First-principles data

Within DFT (r2SCAN), Ru3Rh intermetallic (space group Pmmn) is found to have a modulus of rigidity of 177 GPa and an E-modulus of 449 GPa.
monoclinic LaTaO4 was studied in DFT (r2SCAN), where its modulus of rigidity equals 60 GPa and its E-modulus equals 157 GPa.
Within DFT (r2SCAN), Sc23WSe24S24 (space group P1) is found to have a modulus of rigidity of 34 GPa and an E-modulus of 85 GPa.
the lithium magnesium manganese nitride Li3MgMnN3 (space group R-3) was studied in DFT (r2SCAN), where its modulus of rigidity equals 34 GPa and its E-modulus equals 90 GPa.
the copper cadmium aluminum telluride CuCd2AlTe4 (space group I-42m) was studied in DFT (r2SCAN), where its modulus of rigidity equals 19 GPa and its E-modulus equals 50 GPa.
Within DFT (r2SCAN), YAgPb intermetallic (space group P-62m) is found to have a modulus of rigidity of 36 GPa and an E-modulus of 92 GPa.
Within DFT (r2SCAN), HoNi5Ga7 intermetallic (space group Imm2) is found to have a modulus of rigidity of 73 GPa and an E-modulus of 187 GPa.
Within DFT (r2SCAN), Ca2ZnAsN (space group P21/m) is found to have a modulus of rigidity of 42 GPa and an E-modulus of 103 GPa.
Within DFT (r2SCAN), the lanthanum gallium oxide La4Ga6O15 (space group Ima2) is found to have a modulus of rigidity of 51 GPa and an E-modulus of 135 GPa.
the rubidium zinc fluoride Rb4Zn3F10 (space group I4/mmm) was studied in r²SCAN+rVV10, where its modulus of rigidity equals 28 GPa and its E-modulus equals 73 GPa.
Within r²SCAN+rVV10, InSiTe3 (space group R-3) is found to have a modulus of rigidity of 15 GPa and an E-modulus of 39 GPa.
MoSi2-type Ti2Zn was studied in r²SCAN+rVV10, where its modulus of rigidity equals 61 GPa and its E-modulus equals 157 GPa.
Within DFT (r2SCAN), Sr2Pb(AsO4)2 (space group R-3m) is found to have a modulus of rigidity of 43 GPa and an E-modulus of 111 GPa.
the tantalum beryllium silicide Ta2BeSi (space group P21/m) was studied in DFT (r2SCAN), where its modulus of rigidity equals 150 GPa and its E-modulus equals 366 GPa.
the radium strontium niobium nitride RaSrNb4N8 (space group P-31m) was studied in DFT (r2SCAN), where its modulus of rigidity equals 41 GPa and its E-modulus equals 107 GPa.
Within DFT (r2SCAN), rock-salt ZnO (space group Fm-3m) is found to have a modulus of rigidity of 75 GPa and an E-modulus of 198 GPa. In the lab, ZnO (P63mc) shows a Young's modulus of 124 GPa (298 K). In the lab, ZnO (wurtzite, P63mc) shows a shear modulus of 44 GPa (ceramic).
Rh2CrIn intermetallic (space group Fm-3m) was studied in DFT (r2SCAN), where its modulus of rigidity equals 40 GPa and its E-modulus equals 112 GPa.
dolomite-type BaTi(BO3)2 was studied in DFT (r2SCAN), where its modulus of rigidity equals 48 GPa and its E-modulus equals 125 GPa.
Within DFT (r2SCAN), the yttrium zirconium nitride YZr5N6 (space group C2/m) is found to have a modulus of rigidity of 156 GPa and an E-modulus of 386 GPa.
Within DFT (r2SCAN), Sc12MgCo5 (space group Immm) is found to have a modulus of rigidity of 28 GPa and an E-modulus of 73 GPa.
Within DFT (r2SCAN), double perovskite Mn2FeReO6 is found to have a modulus of rigidity of 68 GPa and an E-modulus of 181 GPa.
Within r²SCAN+rVV10, Sm2(CN2)3 (space group R-3c) is found to have a modulus of rigidity of 17 GPa and an E-modulus of 48 GPa.
the lithium tin sulfide Li2SnS3 (space group C2/c) was studied in r²SCAN+rVV10, where its modulus of rigidity equals 36 GPa and its E-modulus equals 86 GPa.
Within DFT (r2SCAN), the scandium hafnium nitride Sc2Hf3N5 (space group C2/m) is found to have a modulus of rigidity of 188 GPa and an E-modulus of 452 GPa.
Within DFT (r2SCAN), LaNdAl6 (space group P-6m2) is found to have a modulus of rigidity of 43 GPa and an E-modulus of 107 GPa.
CdSc2Se4 (space group Fd-3m) was studied in r²SCAN+rVV10, where its modulus of rigidity equals 21 GPa and its E-modulus equals 57 GPa.
the zirconium nitride Zr15N16 (space group P-1) was studied in DFT (PBEsol), where its modulus of rigidity equals 158 GPa and its E-modulus equals 392 GPa.
Within DFT (r2SCAN), the manganese iron germanide MnFe2Ge3 (space group Cmmm) is found to have a modulus of rigidity of 72 GPa and an E-modulus of 176 GPa.
MoBr2Cl (space group Pmmn) was studied in r²SCAN+U+rVV10, where its modulus of rigidity equals 5 GPa and its E-modulus equals 14 GPa.
Within r²SCAN+rVV10, the indium tin telluride In2SnTe (space group I-42d) is found to have a modulus of rigidity of 17 GPa and an E-modulus of 44 GPa.
YSb3Se6 (space group P21/m) was studied in r²SCAN+rVV10, where its modulus of rigidity equals 14 GPa and its E-modulus equals 36 GPa.
the strontium lead oxide Sr6PbO8 (space group Fm-3m) was studied in DFT (r2SCAN), where its modulus of rigidity equals 51 GPa and its E-modulus equals 129 GPa.